First-principles data

P substituting for Se (3-fold site) in a sheet of PtTa2S2Se4 (25% P) was studied in DFT (PBEsol) (remark: doubtful), where its vacuum work function equals 5.4 eV. Y3Pt2Ni (P4/mmm, tetragonal) was studied in r2SCAN+rVV10, where its formation energy per atom equals -1.0 eV per atom.